Calculations on the gas-phase abstraction Rh(EtCp)(CO)2 + O → Rh(cyclo[C(CH2CH2)CHCHCHCH])(CO)2 + OH with transition-state theory with Eckart tunneling on ωB97M-V//ωB97X-D3(BJ) (remark: not checked against measurements; overstated, as the saddle lies below the reactants) yield a log10 of the per-collision reaction probability at 100 °C in the high-pressure limit of -0.4, a log10 of the per-collision reaction probability at 200 °C in the high-pressure limit of -0.9, a log10 of the per-collision reaction probability at 300 °C in the high-pressure limit of -1.3 and a log10 of the per-collision reaction probability at 400 °C in the high-pressure limit of -1.6.
Calculations on the gas-phase protolysis MoHCp(CO)3 + HCl → MoCpCl(CO)3 + H2 with transition-state theory with Eckart tunneling on ωB97M-V//ωB97X-D3(BJ) (remark: this method missed its lab check on rates) yield a log10 of the per-collision reaction probability at 100 °C in the high-pressure limit of -23.6, a log10 of the per-collision reaction probability at 200 °C in the high-pressure limit of -19.4, a log10 of the per-collision reaction probability at 300 °C in the high-pressure limit of -16.6 and a log10 of the per-collision reaction probability at 400 °C in the high-pressure limit of -14.6.
Calculations on the gas-phase protolysis Nb(N(CH3)2)5 + CH3CH(CH3)OH → Nb(CH3CH(CH3)O)(N(CH3)2)4 + HN(CH3)2 with transition-state theory with Eckart tunneling on ωB97M-V//ωB97X-D3(BJ) (remark: this method missed its lab check on rates; overstated, as the saddle lies below the reactants) yield a log10 of the per-collision reaction probability at 100 °C in the high-pressure limit of -5.2, a log10 of the per-collision reaction probability at 200 °C in the high-pressure limit of -5.7, a log10 of the per-collision reaction probability at 300 °C in the high-pressure limit of -6.0 and a log10 of the per-collision reaction probability at 400 °C in the high-pressure limit of -6.2.
Calculations on the reaction of SiH2ClNH2 with NH3 to form SiH2(NH2)2 and HCl in the gas phase with transition-state theory with Eckart tunneling on ωB97M-V//ωB97X-D3(BJ) (remark: this method missed its lab check on rates) yield a log10 of the per-collision reaction probability at 100 °C in the high-pressure limit of -9.9, a log10 of the per-collision reaction probability at 200 °C in the high-pressure limit of -8.8, a log10 of the per-collision reaction probability at 300 °C in the high-pressure limit of -8.0 and a log10 of the per-collision reaction probability at 400 °C in the high-pressure limit of -7.5.